| Formula | Space group | Theory | Result |
|---|---|---|---|
| Sr2HgF6 | Immm | DFT (r2SCAN) | mean Bader charge on strontium atoms 1.72 e; mean Bader charge on mercury atoms 1.37 e; mean Bader charge on fluorine atoms -0.80 e |
| Tl5MnCl8 | Cmmm | r2SCAN+U+rVV10 | n(Tl 6s) per atom summed over filled states 1.9; barycentre of the filled part of the Tl 6s band referenced to the valence band edge Ev -3.47 eV; n(Tl 6p) per atom summed over filled states 0.7; n(Mn 3d) per atom summed over filled states 5.0; barycentre of the filled part of the Mn 3d band referenced to the valence band edge Ev -4.40 eV; n(Cl 3p) per atom summed over filled states 5.5 |
| Hf3Ni2Pt2As4 | Pm | DFT (r2SCAN) | n(As 4s) per atom summed over filled states 1.6; DOS-weighted average of E − EF over occupied As 4s states -12.36 eV; n(As 4p) per atom summed over filled states 3.7; DOS-weighted average of E − EF over occupied As 4p states -4.62 eV |
| Fe11Si | Cmmm | DFT (r2SCAN) | μ0M 2.35 T; spin polarization at the Fermi level -51 % |